Relaxed structures from a DFT study of a free-standing 1.47 nm thick (100) film of Cu3Al (Pmmn); with the a axis shorter than b, 7 atomic layers

They can include metastable forms, forms that only their symmetry keeps from distorting, and reference structures, such as a clean host or a free molecule. Many lattices were held, and may come from another functional.

A film (7 Al and 21 Cu atoms), relaxed in PBEsol:
28
Lattice="4.4724 0 0 0 5.1371 0 0 0 27.6" pbc="T T F"
Al 2.97 0 7.447
Cu 0.742 1.286 7.533
Cu 2.984 2.569 7.536
Cu 0.742 3.851 7.533
Cu 1.49 0 9.639
Cu 3.729 1.271 9.618
Al 1.489 2.569 9.605
Cu 3.729 3.866 9.618
Al 2.98 0 11.718
Cu 0.738 1.293 11.706
Cu 2.99 2.569 11.708
Cu 0.738 3.844 11.706
Cu 1.478 0 13.8
Cu 3.737 1.282 13.8
Al 1.495 2.569 13.8
Cu 3.737 3.855 13.8
Al 2.98 0 15.882
Cu 0.738 1.293 15.894
Cu 2.99 2.569 15.892
Cu 0.738 3.844 15.894
Cu 1.49 0 17.961
Cu 3.729 1.271 17.982
Al 1.489 2.569 17.995
Cu 3.729 3.866 17.982
Cu 0.742 1.286 20.067
Cu 2.984 2.569 20.064
Cu 0.742 3.851 20.067
Al 2.97 0 20.153

A film (7 Al and 21 Cu atoms), relaxed in r2SCAN:
28
Lattice="4.4724 0 0 0 5.1371 0 0 0 27.6" pbc="T T F"
Al 2.97 0 7.447
Cu 0.74 1.282 7.536
Cu 2.977 2.569 7.539
Cu 0.74 3.855 7.536
Cu 1.501 0 9.638
Cu 3.733 1.273 9.62
Al 1.489 2.569 9.606
Cu 3.733 3.864 9.62
Al 2.978 0 11.722
Cu 0.735 1.29 11.707
Cu 2.982 2.569 11.705
Cu 0.735 3.847 11.707
Cu 1.488 0 13.8
Cu 3.742 1.284 13.8
Al 1.5 2.569 13.8
Cu 3.742 3.853 13.8
Al 2.978 0 15.878
Cu 0.735 1.29 15.893
Cu 2.982 2.569 15.895
Cu 0.735 3.847 15.893
Cu 1.501 0 17.962
Cu 3.733 1.273 17.98
Al 1.489 2.569 17.994
Cu 3.733 3.864 17.98
Cu 0.74 1.282 20.064
Cu 2.977 2.569 20.061
Cu 0.74 3.855 20.064
Al 2.97 0 20.153
